Calculated properties

Task: estimate the r²SCAN result for CuAuSrSi2 in I-4m2, tetragonal.
Answer: calculated E_gap 0.00 eV

Task: estimate the HSE result for a (11-20)-oriented surface of Zn3HgSTe3 in P3m1, trigonal (8.5 Å film).
Answer: calculated E_gap 2.20 eV

Q: What does HSE give for HfScP2 in I41/amd, tetragonal?
A: The calculated E_gap is 0.00 eV.

Task: estimate the HSEsol result for a (100)-oriented surface of ZnHgTe2 in Pna21, orthorhombic (7.7 Å film).
Answer: calculated E_gap 1.80 eV

Q: What does DFT-LDA give for the (100) surface of Li2InSbSe4 in I-4m2 (5.6 Å film)?
A: The calculated E_gap is 0.79 eV.

Q: What does r2SCAN+SOC give for a (100)-oriented surface of GeSiCSn in Pmm2, orthorhombic (9.0 Å film)?
A: The calculated E_gap is 0.00 eV.

Task: estimate the HSE result for a (11-20) slab of TlScGeCl6 (about 10 Å thick (on the ordered crystal's own axes), with I for the outermost Cl).
Answer: calculated E_gap 3.99 eV

Q: What does GGA-PBEsol give for a (110)-oriented surface of AlZnCuPd in F-43m, cubic (4.2 Å film)?
A: The calculated E_gap is 0.00 eV.